Simulation summary

(2×1) Si(100) with Cl on every dimer atom, one each, etch step (*Si)SiCl3 + Cl(g) → *Si• + SiCl4(g) (Cl• breaking the last Si-Si back bond; once the site has reacted with 2 Cl2), 1.18 nm² supercell by rev-vdW-DF2//r2SCAN+rVV10 (remark: not checked against measurements; includes the strain of a crowded layer; without the halogen atom's spin-orbit coupling) => adsorption energy before reaction (negative if bound) -0.48 eV, reaction energy (from the separated reactants to the separated products) -4.28 eV
α-cristobalite SiO2(101) with 4.9 F per nm², etch step (*O)SiF3 + CF4(g) → *OCF3 + SiF4(g) (CF4 breaking the last Si-O back bond; once the site has reacted with 2 HF), 1.63 nm² cell by HSE06-D3(BJ)//r2SCAN+rVV10 with a CCSD(T) cluster correction (remark: not checked against measurements) => adsorption energy before reaction (negative if bound) -0.10 eV, reaction energy (from the separated reactants to the separated products) 0.01 eV, reaction energy (from the separated reactants to the adsorbed products, before desorption) -0.19 eV, desorption energy of the gaseous product 0.20 eV